Zn5S3Se2 in R3m, +4.5% shear strain between [0001] and [1-100] by PBEsol => nearest-neighbor distance averaged over all atoms 2.342 Å, shortest Se nearest-neighbour distance 2.396 Å, longest Se–neighbour distance in the first coordination sphere 2.442 Å
LiAuTe in Fddd, -3% uniaxial strain along [010] by PBE => cell length a 10.15 Å, unit cell dimension b 10.47 Å, unit-cell parameter c 12.13 Å, mass density 6.836 g/cm³, nearest-neighbor distance averaged over all atoms 2.679 Å, shortest Te nearest-neighbour distance 2.607 Å
L12 Ni3Ge in Pm-3m by PBE (remark: without LO-TO splitting) => highest Γ-point phonon frequency 279 1/cm
cubic SnGe in F-43m by PBEsol => mass density 5.574 g/cm³, nearest-neighbor distance averaged over all atoms 2.645 Å, cell length a 6.109 Å, average distance from the Sn site to its 4 nearest neighbors 2.645 Å
orthorhombic NaAgS in Pnma, at a pressure of 8 GPa by SevenNet-0 (machine-learned potential) => V/N 17.2 A^3/atom
trigonal Hg3Zn5S8 in P3m1, (0001)-plane biaxial strain: +3% by Stillinger-Weber (force field) => V/N 22.3 A^3/atom
hexagonal Na3P in P63/mmc by PW91 => min. optical phonon freq. at Γ (imag. as negative) -102.1 1/cm
Mg3CuZn2O6 in P3m1 by HSE03 => magnetic moment 0.08 μB per atom
Co3Cu3Sn2 in Pmm2 by SevenNet-0 (machine-learned potential) => min. optical phonon freq. at Γ (imag. as negative) 82.67 1/cm
rhombohedral LaYAlScO6 in R3 by PW91 => V/N 14.2 A^3/atom
hexagonal GePbC2 in P-6m2 by rev-vdW-DF2 => mass density 6.922 g/cm³, nearest-neighbor distance averaged over all atoms 2.042 Å, cell length a 3.537 Å, average distance from the Pb site to its 3 nearest neighbors 2.042 Å
orthorhombic TiWO5 in Amm2, (010)-plane biaxial strain: +3% by LDA => cell length a 3.854 Å, unit cell dimension b 3.719 Å, unit-cell parameter c 12.93 Å, mass density 5.586 g/cm³, nearest-neighbor distance averaged over all atoms 1.895 Å, shortest O nearest-neighbour distance 1.810 Å